Computed values

compound, case, theory, remark, result
amorphous SiO2 film surface with an areal OH density of 4.1/nm², "reaction Ru(chd)(CO)3 → Ru(chd)(CO)2* + CO (Ru(chd)(CO)3 = tricarbonyl(1,3-cyclohexadiene)ruthenium) at a full inhibitor layer of butylphosphonic acid (bound by BuPO3H2 + OH* → PC4H10O3* + H2O; 3.4 per nm²), less one molecule per cell,, 1.45 nm² cell, gas at 10 Pa", transition-state theory on rev-vdW-DF2//r2SCAN+rVV10, "not checked against measurements; from a constrained structure, not a true saddle; one patch of a glass that a learned potential made; the slab has a lower form; with estimated vibrations", "log10 of the net rate per site in s⁻¹ at 150 °C, ignoring competing reactions -19.7; log10 of the net rate per site in s⁻¹ at 250 °C, ignoring competing reactions -16.0; log10 of the net rate per site in s⁻¹ at 350 °C, ignoring competing reactions -13.4"
amorphous Si3N4 with 4.3 NH2 and 4.3 NH per nm², "reaction Hf(NEtMe)4 → HfC12H32N4* (in which the surface's N-Si bond parts; Hf(NEtMe)4 = tetrakis(ethylmethylamido)hafnium), 2.33 nm² cell, gas at 10 Pa", transition-state theory on HSE06-D3(BJ)//r2SCAN+rVV10, r2SCAN+rVV10 missed its lab check on sticking probabilities; its edge-sharing tetrahedra may be unusually reactive; one patch of a glass that a learned potential made; other bonds change too; the slab has a lower form; with estimated vibrations, "log10 of the net rate per site in s⁻¹ at 150 °C, ignoring competing reactions -6.9; log10 of the net rate per site in s⁻¹ at 250 °C, ignoring competing reactions -6.5; log10 of the net rate per site in s⁻¹ at 350 °C, ignoring competing reactions -6.3; log10 of the net rate per site in s⁻¹ at 450 °C, ignoring competing reactions -6.1"
bare Ru(0001), "reaction Ru(C6H6)(chd) → Ru(chd)* + C6H6* (Ru(C6H6)(chd) = (benzene)(1,3-cyclohexadiene)ruthenium) at a full inhibitor layer of butanethiol (bound by BuSH → C4H9S* + ½ H2; 5.7 per nm²), 1.57 nm² cell, gas at 10 Pa", transition-state theory on r2SCAN+rVV10, "not checked against measurements; a surface atom is drawn up, over an unknown barrier; from a constrained structure, not a true saddle; the final products' energy is unknown; the top may be a constrained point on the way into the layer; with estimated vibrations", "log10 of the net rate per site in s⁻¹ at 150 °C, ignoring competing reactions -80.8; log10 of the net rate per site in s⁻¹ at 250 °C, ignoring competing reactions -65.6; log10 of the net rate per site in s⁻¹ at 350 °C, ignoring competing reactions -55.3"
amorphous Ta2O5 surface of 4.7 OH/nm² carrying the O-MoO2Cl* product of the MoO2Cl2 step O-H* + MoO2Cl2 → O-MoO2Cl* + HCl, "reaction MoO2Cl* + H2 → MoHOCl(OH)*, 1.27 nm² cell, gas at 10 Pa", transition-state theory on HSE06-D3(BJ)//r2SCAN+rVV10, "not checked against measurements; one patch of a glass that a learned potential made; the adsorbed and transition states count from slightly different forms of the surface; the precursor's own reaction is doubtful; the product can fall back, so it assumes a further step that takes 1 s; the reference surface relaxed to a lower form; the slab has a lower form; with estimated vibrations", "log10 of the net rate per site in s⁻¹ at 150 °C, ignoring competing reactions -15.2; log10 of the net rate per site in s⁻¹ at 250 °C, ignoring competing reactions -13.7; log10 of the net rate per site in s⁻¹ at 350 °C, ignoring competing reactions -13.3; log10 of the net rate per site in s⁻¹ at 450 °C, ignoring competing reactions -13.1"